Computed values

Calculations on the ZrGd2O5 (001) surface (space group Cmcm, no. 63) (Gd termination above O) with r²SCAN yield an outer atoms move out from slab middle (Gd) of -0.22 Å. Calculations on the CoCuO3 (0001) surface (space group R-3, no. 148) (Cu termination above 3 O) with r2SCAN+U yield an outer atoms move out from slab middle (Cu) of -0.51 Å. Calculations on the (11-20) surface of Sr7Hf(BO3)6 (space group R-3) (ending in O over half a plane of Sr and Sr) with r²SCAN yield an outer atoms move out from slab middle (O) of -0.12 Å. With r²SCAN, we obtain for the Ir4TbB4 (100) surface (space group P42/n, no. 86) (half a plane of Tb termination above Ir) an outer atoms move out from slab middle (Tb) of -0.43 Å.